First-principles data

[HSE] an O vacancy near the interface of amorphous Al2O3 on amorphous SiO2, 0.5 Å into the amorphous SiO2 from interface 1 (remark: one site in one model; one charge is only metastable; the defect moves or rebonds away from this site; this method missed its lab check): (0/-1) charge transition level above the VBM of amorphous Al2O3 = 6.41 eV
[transition-state theory on r²SCAN+rVV10] single bismuth atom on the (0001) face of osmium (remark: this method missed its lab check on barriers; only a scale, as the barrier is under 3 kT): site-to-site jump frequency per path along the easiest direction at 400 °C = 7e+10 s⁻¹
[GGA-PBEsol] sinoite (Si2N2O), Al_{i} center, at the global minimum of its migration energy profile (remark: not checked against measurements): trace of the relaxation volume tensor for q = +3, EF at the VBM = -28.4 Å3, relaxation volume of the defect with charge +3, electron chemical potential at the CBM = 2.7 Å3
[TASK] interstitial In near the interface of amorphous Al2O3 on amorphous InGaZn4O7, 0.7 Å into the amorphous InGaZn4O7 from interface 2, bonded to 5 O at charge +3, bonded to 5 O at charge +1 (remark: one site in one model; a metastable level in HSE06; the glass itself may hold the carrier; includes a wider rearrangement of the stack; the defect moves or rebonds away from this site; the same calculation in HSE06 missed its lab check): (+2/+1) charge transition level above the VBM of amorphous InGaZn4O7 = 1.98 eV
[HSE] a Ga vacancy near the interface of SiO2 on the polar faces of Al0.25Ga0.75N, 3.9 Å into the Al0.25Ga0.75N from interface 2, the N face, (000-1), of Al0.25Ga0.75N against SiO2, at a site bonded to 4 N (remark: one site in one model; the defect moves or rebonds away from this site; not converged with the cell's size; a broken-symmetry spin state; this method missed its lab check): effective correlation energy U_eff at charge state +2 = 0.86 eV
[r²SCAN+rVV10 on rescaled rev-vdW-DF2 geometries] atomic O on the TiN(100) surface, 1.4 O atoms/nm², most stable site (remark: the same calculation in rev-vdW-DF2 missed its lab check on pure metals): binding energy of O on the surface with respect to gaseous H2O − H2 (negative when exothermic) = -0.75 eV
[RPBE on rescaled r²SCAN geometries] additional O atom in a-Ru50Ti50, in one cell, at the highest saddle of the easiest endless path, with nearby atoms Ti 2.01, Ti 2.05, Ru 2.08, Ti 2.13, Ru 2.31 Å away, without zero-point energy (remark: not checked against measurements; for H in metallic glasses such barriers are mostly above the measured ones; a learned potential made the glass): permeability activation energy EΦ per atom referenced to ³O2(g) = -1.87 eV, diffusion activation energy = 2.01 eV
[DD-PBE0 on HSE06 geometries] 3C-GaP, V_{Ga}-O_{P}, charge 0, spin 1, about C3v symmetry, nucleus: P with 3 Ga at 2.34 to 2.36 Å, with the most spin, mean of 3 alike: Voronoi spin population of the atom = 0.428 electrons
[r²SCAN-D4//ωB97X-D3(BJ)] pre-reaction complex of the gas-phase ligand exchange Pt(CH3)2(CO)2 + AlH3 → PtH(CH3)(CO)2 + AlH2(CH3), multiplicity = 1 (remark: not checked against measurements): ΔH(298 K) relative to separated reactants = -48.7 kJ mol⁻¹
[HSE06//r²SCAN+rVV10] 4H-SiC(0001):H (1 ML H on the top Si layer) after substitution of 1.0 H nm⁻² by I, 0.98 nm² supercell (remark: on the hexagonally stacked one of this polytype's two terraces; r2SCAN+rVV10 missed its lab check on level shifts): Ev of the slab's upper half relative to E_vac = -6.90 eV, lowest unoccupied eigenvalue of the upper half of the slab, aligned to the vacuum level = -3.24 eV
[r²SCAN-D4//ωB97X-D3(BJ)] oxidative addition reaction PtCl2(CO) + GeH4 → PtH(GeH3)Cl2(CO) in the gas phase (remark: the same calculation in ωB97M-V missed its lab check on transition metals' reaction enthalpies; a species has a lower, rearranged form; the bond is only partly broken in the product): 298 K reaction enthalpy = -126.3 kJ mol⁻¹
[r²SCAN+rVV10] Zn cluster with 6 atoms on Ir(111), most stable cluster geometry obtained, surface reaction not included (remark: this method missed its lab check; a larger cell may hold a lower, longer shape): energy required to break up into separate 4- and 2-atom clusters on the surface = 0.72 eV
[HSE] corundum (Al2O3), H_{i}-Si_{Al}, overall spin moment 0 μB when the defect charge is 0, 1 μB when it is -1 (remark: such energies were too low in their lab check): vertical photoionization energy for electron emission from charge state -1 = 3.43 eV, vertical emission energy for recombination of a valence band hole with the defect in charge state -1 = 4.68 eV
[HSE06 on r²SCAN+rVV10 geometries] polar orthorhombic (Pca21) HfO2 with Ca on 6.25% of the cation sites and compensating vacancies on 3.12% of the O sites, clamped to the polar phase's (001) plane at 0% biaxial strain, in its own lowest orientation, one quasi-random Hf30Ca2O62 cell (remark: not checked against measurements): relative energy with respect to the ferroelectric Pca2_1 film = 0.0 meV per formula unit
[HSE] c-In2O3, N_{O}-Mg_{In}, lowest-energy structure taken separately for each charge (remark: the pair may not be bound; its two charges lie on unlike sites or axes; not checked against measurements): (+/-) CTL above the VBM = 2.35 eV, linear pressure coefficient of ε(+1/-1) − E_VBM = -1 meV/GPa, pressure derivative of the (+1/-1) level depth below the conduction-band minimum = 39 meV/GPa
[HSE06 on r²SCAN geometries] amorphous oxide with a metal composition of In:Ga:Zn = 3:1:1, O atom (bonded to 2 In and 2 Zn; 3.15 Å from the defect) at interstitial H (charge -1; as H on metal; nearest metals In at 1.8 Å, In at 2.0 Å, Ga at 3.2 Å, Zn at 3.3 Å and Ga at 3.5 Å) (remark: such values missed their lab check; a learned potential made the glass; usually not the lowest form at this charge): ¹⁷O quadrupolar coupling constant C_Q = 2.90 MHz
[r²SCAN+rVV10 on rescaled r²SCAN geometries] RuO2 (space group P42/mnm), F trapped at a vacancy of O, F next to 3 Ru and 1 O, including the vacancy's formation, F taken from F2 gas, removed O referred to the pure element (remark: not checked against measurements; run without spin, though r2SCAN would give the crystal moments): E_sol (no ZPE) = -0.70 eV, solution energy including r2SCAN zero-point energy = -0.66 eV
[RPBE//rev-vdW-DF2] the reaction cyclo[C(CHCO)CHCHCHCH]* → cyclo[C(CH)CHCHCHCH]* + CO* on Rh(100) (remark: not checked against measurements): ΔrE for separately adsorbed species = -0.74 eV
[B3LYP-D4/C-PCM] the intermediate in the aqueous cleavage of the Si-O bond of Si(C6H5)(OH)2-OSiH3 (a cluster model of a low-k film or a silane's monolayer) by F⁻, 3 further explicit waters, etchant at 1 mol/L, associative path; at this point: adduct: internuclear distance of the scissile Si–O bond to the leaving group = 1.768 angstrom, Si–F bond distance (new bond) = 1.782 angstrom, angle between the newly bound group and the leaving group at the reaction center = 176 degrees
[LC-ωPBE-D3(BJ)/SMD//B3LYP-D4] aqueous cleavage of the Ge-O bond of Ge(GeH3)(OH)2-OGeH3 (a cluster model of germanium's native oxide) by HF with H3O⁺, 3 additional explicit water molecules, 1 M preassociated etchant, associative pathway (remark: this method missed its lab check): G(product complex) − G(separated reactants) at 25 °C = 0.9 kJ mol⁻¹
[RPBE + transition-state theory with a kT/h prefactor] near-interface Si dangling bond with two O and one Si back-bonds at SiO2 on Si(110), 1.4 Å into the amorphous SiO2 from interface 1, total charge 0, reaction: Si-H + HCl → Si-Cl + H2 (remark: one path at one site in one model; not checked against measurements): log10 of the ZPE-corrected forward rate constant in s⁻¹ at 125 °C = -2.3, log10 of the ZPE-corrected forward rate constant in s⁻¹ at 400 °C = 4.1
[HSE] monoclinic ZrO2, Se_{O} center, oxygen site having 3 zirconium neighbours, mean distance 2.09 Å, excess of spin-up over spin-down worth 0 μB at charge +2 and 1 μB at charge +1, charge +2 relaxed to a metastable form (remark: it has rearranged away from the named sites; one charge is never the lowest (negative U); such energies were too low in their lab check): vertical transition energy for radiative electron capture, initial charge state +2 = 0.62 eV, vertical photoionization energy for electron emission from charge state +1 = 4.52 eV
[r²SCAN+rVV10] Au/Co(0001) (single adatom, 1.5% biaxial compression) (remark: this method missed its lab check on metal adatoms): Eb of the adatom relative to the free atom (negative = bound) = -3.574 eV
[r²SCAN] wurtzite BeO (space group P63mc), Cd migration by the vacancy mechanism, path: the lowest for long-range travel within one plane, on Be's site, paired with a vacancy of Be, charge -2 (remark: a rival form or path lies close; not checked against measurements): lowest principal component of the activation elastic dipole tensor, transition state minus the orientation average of the ground state (positive if the crystal expands) = -6.8 eV, intermediate principal value of the saddle-point elastic dipole tensor relative to the orientation-averaged ground state (positive = expansive) = 3.7 eV, highest principal value of the activation elastic dipole tensor (saddle point minus orientation-averaged ground state, positive for expansion) = 7.2 eV